crystal	symmetry	case	functional	remark	result
CaCoNiSi2	I-4m2	(100) surface, 3.9 Å film	r2SCAN+rVV10	-	surface energy 1.83 J/m²
Ti-Ag-In compound TiAgIn	C2/m, monoclinic	-	DFT-HSE06	-	calculated band gap 0.00 eV
V-W compound V4W5	C2/m, monoclinic	(010) face, slab thickness = 4.3 Å	DFT-HSE06	-	calculated band gap 0.00 eV
cobalt nickel platinum selenide CoNiPt2Se8	P1, triclinic	-	SOGGA	doubtful: it includes the strain energy of another functional's geometry	formation energy -0.36 eV per atom
titanium ruthenium aluminum nitride Ti4RuAlN2	P-6m2, hexagonal	-	PET-OMAD-S (machine-learned potential)	-	lowest optical phonon at the zone centre (negative if imaginary) 68.57 cm⁻¹
plutonium(III) oxybromide(100) surface	P4/nmm, tetragonal	slab thickness = 4.0 Å	optPBE-vdW	doubtful	work function 4.26 eV
scandium sesquitelluride	P-1, triclinic	neutral V_Sc defect (site 1 of 2), Te-rich environment, 30 atoms per supercell	DFT-PBEsol	-	formation energy 1.13 eV
Nb-Fe-Ni-Ga compound NbFeNiGa	I-4m2, tetragonal	(100) face, slab thickness = 7.7 Å	r2SCAN+rVV10	-	surface energy 2.77 J/m²
LaZrSbO6	P312	-	MACE-MPA-0 (machine-learned potential)	without LO-TO splitting	highest zone-center phonon 626 cm⁻¹
Zn2SiF8	C2/m	Cl substituting for F (2-fold site), 1 in 24	DD-RSH-CAM	-	calculated widest gap near the Fermi level 9.493 eV; calculated gap between filled and empty levels 9.493 eV
Ni-Ga compound NiGa3	P4_2/mnm, tetragonal	-	SCAN+rVV10	doubtful: it includes the strain energy of another functional's geometry	formation energy -0.20 eV per atom
Mg-Zr-Rh compound Mg2ZrRh	P4mm, tetragonal	(110) face, slab thickness = 9.2 Å	DFT-r2SCAN	-	density of states within about 0.2 eV of the Fermi level 0.690 states/eV per atom
Ta5Se2	-	neutral Se vacancy in a sheet, 28-atom cell, Se-rich	MS0	doubtful: it includes the strain energy of another functional's geometry	formation energy 2.36 eV
Zn7S6Se	Cm, monoclinic	-	DFT-HSE06	-	calculated widest gap near the Fermi level 3.119 eV; calculated gap between filled and empty levels 3.119 eV
barium zirconium lead oxide Ba3Zr2PbO9	P-3m1, trigonal	-	mBEEF	-	electron effective mass 0.61 electron masses
hafnium zirconium titanium nitride Hf2ZrTi3N6	P3m1, trigonal	Ta_Hf defect (site 2 of 2), 1 of 8 replaced	HISS	doubtful: the average over energy may be far from the value at the Fermi level itself, and can even change the other way	density of states within about 0.4 eV of the Fermi level 0.228 states/eV per atom
tantalum iridium silicide TaIrSi	Pnma, orthorhombic	neutral V_Ta defect, supercell of 24 atoms	r2SCAN+D3(BJ)-ATM	-	density of states within about 0.4 eV of the Fermi level 0.425 states/eV per atom
rubidium zinc phosphide RbZnP	P-6m2, hexagonal	(11-20) face, slab thickness = 12.2 Å	HISS+SOC	doubtful: it includes the strain energy of another functional's geometry	surface energy 0.46 J/m²
zirconium niobium tantalum germanide ZrNb4TaGe4	P4/m, tetragonal	-	DFT-PBEsol	doubtful: the average over energy may be far from the value at the Fermi level itself, and can even change the other way	density of states within about 0.4 eV of the Fermi level 0.528 states/eV per atom
Ca-In compound Ca2In3	Fdd2, orthorhombic	Zn_In defect (site 1 of 2), 1 of 18 replaced	DFT-HSE06	-	density of states within about 0.4 eV of the Fermi level 0.394 states/eV per atom
BiInO3	Pnma	-	WC	doubtful: it includes the strain energy of another functional's geometry	formation energy -1.42 eV per atom
CrMnSb2O8	Cmmm, orthorhombic	-	r2SCAN+rVV10	not the ground state; doubtful: it includes the strain energy of another functional's geometry	formation energy -1.92 eV per atom
SrCaSeS3	Aem2, orthorhombic	-	SevenNet-l3i5 (machine-learned potential)	-	formation energy -1.34 eV per atom
Mg-Ga-Al compound MgGa2Al2	I4/mmm, tetragonal	(100) face, slab thickness = 8.2 Å	DFT-PBEsol	-	work function 4.37 eV
magnesium nickel oxide MgNiO3	R-3, rhombohedral	(0001) face, slab thickness = 13.5 Å	HISS	-	calculated smallest direct gap 3.415 eV
SrCaAuO2Cl	P2/m, monoclinic	-	DFT-PBEsol	-	longitudinal speed of sound in a polycrystal 3.964 km/s; transverse speed of sound in a polycrystal 1.939 km/s; elastic Debye temperature 238.7 K
IrPTe(001) surface	P2_1/c, monoclinic	slab thickness = 6.0 Å	SevenNet-l3i5 (machine-learned potential)	-	surface energy 0.64 J/m²
Sc3InN4	Pmmn	Ti substituting for Sc (site 2 of 3), 1 in 12	DFT-HSE06	doubtful: a missing or small moment may come from starting with too little spin, or none	calculated widest gap near the Fermi level 1.271 eV; calculated gap between filled and empty levels 0.000 eV
TlIn3Sc4O8	Pm	-	DFT-HSE06	-	formation energy -2.41 eV per atom
Ti-Mo compound TiMo3	Fm-3m, cubic	-	PET-OMat-S (machine-learned potential)	-	energy of mixing from Mo and Ti in the Im-3m structure -135.7 meV/atom
Pt-Pd compound PtPd4	I4/m, tetragonal	-	DFT-PBEsol	-	density of states within about 0.2 eV of the Fermi level 2.023 states/eV per atom
NbTi2Si3C6	P3m1, trigonal	neutral V_Nb defect, supercell of 48 atoms	r2SCAN+SOC	-	density of states within about 0.4 eV of the Fermi level 0.130 states/eV per atom